{"formula": "hexagonal lanthanum sesquioxide", "case": "nickel at the lanthanum position, minimum-energy configuration at every charge state", "xc": "DD-r²SCAN", "remark": "not checked against measurements", "transition level above valence band (-1/-2) [eV]": 4.46, "pressure coefficient of the transition level's height above the valence band (-1/-2) [meV/GPa]": 36, "pressure coefficient of the transition level's depth below the conduction band (-1/-2) [meV/GPa]": -33}
{"formula": "in-plane O divacancy in free-standing monolayer SnO", "xc": "rev-vdW-DF2", "remark": "an unsure charge correction; such values missed their lab check", "transition level above valence band (+2/+1) [eV]": 0.69, "transition level below conduction band (+2/+1) [eV]": 2.36, "transition level relative to the vacuum level (+2/+1) [eV]": -4.90}
{"formula": "MgO (magnesium monoxide)", "sg": "Fm-3m, no. 225", "case": "magnesium vacancy adjacent to fluorine at the oxygen position, minimum-energy configuration at every charge state", "xc": "HSE06 hybrid DFT", "remark": "not checked against measurements", "transition level above valence band (+1/0) [eV]": 0.30, "pressure coefficient of the transition level's height above the valence band (+1/0) [meV/GPa]": -4, "pressure coefficient of the transition level's depth below the conduction band (+1/0) [meV/GPa]": 69}
{"formula": "zincblende gallium monoarsenide", "sg": "F-43m, no. 216", "case": "interstitial tantalum", "xc": "DD-RSH-CAM", "remark": "a lower state may be missing; spin-orbit coupling matters here, and is left out; less sure for a partly filled d or f shell; this method missed its lab check", "transition level above valence band (+2/+1) [eV]": 0.92, "transition level below conduction band (+2/+1) [eV]": 0.66, "transition level above valence band (+1/0) [eV]": 1.30, "transition level below conduction band (+1/0) [eV]": 0.28}
{"formula": "InGaZnO4 (indium gallium zinc oxide)", "sg": "P2/m, no. 10", "case": "nitrogen at the oxygen position, ordered cation arrangement, at the O site with 2 Ga and 2 Zn nearest neighbours, mean distance 1.99 Å, net magnetization 2 μB in charge state +1 and 1 μB in charge state 0, metastable structure in charge state 0", "xc": "HSE06 hybrid DFT", "remark": "one charge is never the lowest (negative U)", "transition level above valence band (+1/0) [eV]": 0.79, "transition level below conduction band (+1/0) [eV]": 2.23}
{"formula": "wurtzite AlN", "sg": "P63mc", "case": "Ge on Al's site next to Si on Al's site, in its lowest form at each charge", "xc": "HSE06 hybrid DFT", "remark": "its two charges lie on unlike sites or axes; not checked against measurements", "transition level above valence band (0/-2) [eV]": 5.35, "pressure coefficient of the transition level's height above the valence band (0/-2) [meV/GPa]": 21, "pressure coefficient of the transition level's depth below the conduction band (0/-2) [meV/GPa]": 23}
{"formula": "adsorbed S atom on suspended monolayer SnS with the puckered, black-phosphorus-like structure", "xc": "HSE06 hybrid DFT", "remark": "such values missed their lab check", "transition level above valence band (0/-2) [eV]": 1.81, "transition level below conduction band (0/-2) [eV]": 0.42, "transition level relative to the vacuum level (0/-2) [eV]": -3.40}
{"formula": "elemental silicon-I", "case": "substitutional oxygen atom, minimum-energy configuration at every charge state", "xc": "DD-r²SCAN", "transition level above valence band (0/-1) [eV]": 0.82, "pressure coefficient of the transition level's height above the valence band (0/-1) [meV/GPa]": 18, "pressure coefficient of the transition level's depth below the conduction band (0/-1) [meV/GPa]": -35, "lab value": "Si (Fd-3m): defect level above the valence band = 0.03 eV (for O, acceptor)"}
{"formula": "S-site Te in free-standing 1T-SnS2 single layer", "xc": "r²SCAN+rVV10 + spin-orbit coupling", "remark": "one charge is never the lowest in HSE06 (negative U); such values missed their lab check", "transition level above valence band (+2/+1) [eV]": -0.11, "transition level below conduction band (+2/+1) [eV]": 2.06, "transition level relative to the vacuum level (+2/+1) [eV]": -7.22, "transition level above valence band (+1/0) [eV]": 0.05, "transition level below conduction band (+1/0) [eV]": 1.91, "transition level relative to the vacuum level (+1/0) [eV]": -7.06}
{"formula": "cubic calcium difluoride", "case": "interstitial arsenic", "xc": "r²SCAN with HSE06 band edges", "remark": "a lower state may be missing; an unsure finite-size correction; the carriers may be the host's own; a charge may not be stable; the host's gap may be too narrow", "transition level above valence band (+4/+3) [eV]": 0.49, "transition level below conduction band (+4/+3) [eV]": 8.96}
{"formula": "monoclinic zirconium(IV) oxide", "sg": "P21/c, no. 14", "case": "cadmium at the zirconium position, minimum-energy configuration at every charge state", "xc": "DD-r²SCAN", "remark": "not checked against measurements", "transition level above valence band (0/-2) [eV]": 1.65, "pressure coefficient of the transition level's height above the valence band (0/-2) [meV/GPa]": 4, "pressure coefficient of the transition level's depth below the conduction band (0/-2) [meV/GPa]": -2}
{"formula": "zincblende SiGe", "case": "interstitial cobalt, ordered alloy, lowest-energy configuration for each charge state", "xc": "HSE06 hybrid DFT", "remark": "the spin is unsure; not checked against measurements", "transition level above valence band (+1/0) [eV]": 1.03, "pressure coefficient of the transition level's height above the valence band (+1/0) [meV/GPa]": -3, "pressure coefficient of the transition level's depth below the conduction band (+1/0) [meV/GPa]": -15}
{"formula": "ferroelectric orthorhombic hafnium(IV) oxide", "case": "silver at the hafnium position", "xc": "G0W0@r²SCAN + r²SCAN relaxation energies", "remark": "less sure for a partly filled d or f shell; the carriers may be the host's own; a charge may not be stable; the host's gap may be too narrow; a doubtful quasiparticle; not converged with the cell's size; not checked against measurements", "transition level above valence band (+1/0) [eV]": 0.68}
{"formula": "rhombohedral yttrium oxide fluoride", "sg": "R-3m, no. 166", "case": "interstitial phosphorus", "xc": "G0W0@r²SCAN + r²SCAN relaxation energies", "remark": "a lower state may be missing; the host's gap may be too narrow; not converged with the cell's size; not checked against measurements", "transition level above valence band (+1/-1) [eV]": 4.51, "transition level above valence band (-1/-3) [eV]": 5.24}
{"formula": "Si2ON2 (disilicon dinitride oxide)", "sg": "Cmc21, no. 36", "case": "lithium at the silicon position", "xc": "G0W0@r²SCAN + r²SCAN relaxation energies", "remark": "an unsure finite-size correction; the host's gap may be too narrow; the carriers probably lie mostly on the host's atoms; not converged with the cell's size; not checked against measurements", "transition level above valence band (+3/+1) [eV]": 1.07}
{"formula": "4H-SiC", "sg": "P63mc", "case": "Mn on Si's site, on the 2a site with 4 C neighbours at a mean 1.88 Å", "xc": "HSE06 hybrid DFT", "remark": "less sure for a partly filled d or f shell; the host's gap may be too narrow; this method missed its lab check", "transition level above valence band (+1/0) [eV]": 1.05, "transition level below conduction band (+1/0) [eV]": 2.09, "transition level above valence band (0/-1) [eV]": 1.50, "transition level below conduction band (0/-1) [eV]": 1.64, "transition level above valence band (-1/-2) [eV]": 2.11, "transition level below conduction band (-1/-2) [eV]": 1.03}
{"formula": "alpha-aluminium trifluoride", "case": "zirconium at the aluminum position", "xc": "HSE06 hybrid DFT", "remark": "less sure for a partly filled d or f shell; a charge may not be stable; the host's gap may be too narrow; this method missed its lab check", "transition level above valence band (-1/-2) [eV]": 10.53, "transition level below conduction band (-1/-2) [eV]": 0.01}
{"formula": "a vacancy of P in free-standing monolayer phosphorene", "xc": "r²SCAN+rVV10 + spin-orbit coupling", "remark": "depends on the cell's size; such values missed their lab check", "transition level above valence band (+1/0) [eV]": -0.43, "transition level below conduction band (+1/0) [eV]": 1.46, "transition level relative to the vacuum level (+1/0) [eV]": -5.62}
{"formula": "2H-tungsten(IV) selenide", "sg": "P63/mmc, no. 194", "case": "iridium at the tungsten position", "xc": "G0W0@r²SCAN + r²SCAN+rVV10 relaxation energies", "remark": "spin-orbit coupling matters here, and is left out; less sure for a partly filled d or f shell; not converged with the cell's size; not checked against measurements", "transition level above valence band (+1/0) [eV]": 0.60, "transition level above valence band (0/-1) [eV]": 0.94}
{"formula": "β-trisilicon tetranitride", "case": "nitrogen-on-silicon antisite, net magnetization 1 μB (q = +2), 0 μB (q = +1)", "xc": "DD-r²SCAN", "transition level above valence band (+2/+1) [eV]": 1.05, "transition level below conduction band (+2/+1) [eV]": 5.90}
{"formula": "cristobalite-like germanium(IV) selenide", "sg": "I-42d, no. 122", "case": "tantalum at the germanium position", "xc": "r²SCAN+rVV10 with HSE06 band edges", "remark": "spin-orbit coupling matters here, and is left out; less sure for a partly filled d or f shell; this method missed its lab check", "transition level above valence band (+1/0) [eV]": 1.09, "transition level below conduction band (+1/0) [eV]": 1.28}
{"formula": "substitutional point defect Al_N in an unsupported h-BN monolayer", "xc": "r²SCAN+rVV10", "remark": "the same atoms are lower as another defect; such values missed their lab check", "transition level above valence band (+1/0) [eV]": 0.97, "transition level relative to the vacuum level (+1/0) [eV]": -5.07, "transition level above valence band (0/-1) [eV]": 3.77, "transition level relative to the vacuum level (0/-1) [eV]": -2.27}
{"formula": "wurtzite gallium mononitride", "case": "cerium at the gallium position", "xc": "r²SCAN with HSE06 band edges", "remark": "less sure for a partly filled d or f shell; the host's gap may be too narrow; not checked against measurements", "transition level above valence band (+1/0) [eV]": 2.29, "transition level below conduction band (+1/0) [eV]": 0.92}
{"formula": "HfZrO4 (hafnium zirconate)", "sg": "P-1, no. 2", "case": "chromium at the zirconium position, alloy with ordered site occupancies", "xc": "G0W0@r²SCAN + r²SCAN relaxation energies", "remark": "less sure for a partly filled d or f shell; the host's gap may be too narrow; not converged with the cell's size; not checked against measurements", "transition level above valence band (+2/+1) [eV]": 0.84}
{"formula": "cubic zinc telluride", "case": "germanium at the zinc position", "xc": "DD-RSH-CAM", "remark": "a charge may not be stable; spin-orbit coupling matters here, and is left out", "transition level above valence band (0/-2) [eV]": 2.54, "transition level below conduction band (0/-2) [eV]": 0.27}
{"formula": "Se substitutional at the In site of freestanding single-layer InSe", "xc": "r²SCAN+rVV10", "remark": "such values missed their lab check", "transition level above valence band (+2/+1) [eV]": -0.55, "transition level below conduction band (+2/+1) [eV]": 2.62, "transition level relative to the vacuum level (+2/+1) [eV]": -6.82, "transition level above valence band (+1/0) [eV]": 0.31, "transition level below conduction band (+1/0) [eV]": 1.76, "transition level relative to the vacuum level (+1/0) [eV]": -5.96}
{"formula": "bixbyite In2O3", "sg": "Ia-3", "case": "vacancy of O, net spin 0 μB at charge +2 and 1 μB at charge +1", "xc": "HISS", "remark": "this method missed its lab check", "transition level above valence band (+2/+1) [eV]": 3.23, "transition level below conduction band (+2/+1) [eV]": 0.32}
{"formula": "adsorbed S atom on suspended monolayer GeS with the puckered, black-phosphorus-like structure", "xc": "r²SCAN+rVV10 + spin-orbit coupling", "remark": "an unsure charge correction; such values missed their lab check", "transition level above valence band (+2/+1) [eV]": -0.69, "transition level below conduction band (+2/+1) [eV]": 2.64, "transition level relative to the vacuum level (+2/+1) [eV]": -6.02}
{"formula": "ferroelectric lithium metaniobate", "case": "arsenic at the oxygen position", "xc": "r²SCAN with HSE06 band edges", "remark": "the host's gap is unsure; this method missed its lab check", "transition level above valence band (+3/+1) [eV]": 3.39, "transition level below conduction band (+3/+1) [eV]": 1.64, "transition level above valence band (+1/-1) [eV]": 3.81, "transition level below conduction band (+1/-1) [eV]": 1.22}
{"formula": "N adsorbed on free-standing monolayer 1T-HfS2", "xc": "dielectric-dependent range-separated hybrid r²SCAN", "remark": "the same atoms are lower as another defect; such values missed their lab check", "transition level above valence band (+1/0) [eV]": 1.00, "transition level below conduction band (+1/0) [eV]": 2.05, "transition level relative to the vacuum level (+1/0) [eV]": -6.49, "transition level above valence band (0/-1) [eV]": 2.01, "transition level below conduction band (0/-1) [eV]": 1.05, "transition level relative to the vacuum level (0/-1) [eV]": -5.49}
{"formula": "β-Ga2O3", "sg": "C2/m", "case": "Co on Ga's site, in its lowest form at each charge", "xc": "HSE06 hybrid DFT", "remark": "the spin is unsure; not checked against measurements", "transition level above valence band (0/-1) [eV]": 2.48, "pressure coefficient of the transition level's height above the valence band (0/-1) [meV/GPa]": 51, "pressure coefficient of the transition level's depth below the conduction band (0/-1) [meV/GPa]": -5}
{"formula": "wurtzite beryllium monoxide", "case": "sulfur at the oxygen position", "xc": "r²SCAN with HSE06 band edges", "remark": "the host's gap may be too narrow", "transition level above valence band (+2/+1) [eV]": 1.39, "transition level below conduction band (+2/+1) [eV]": 8.17}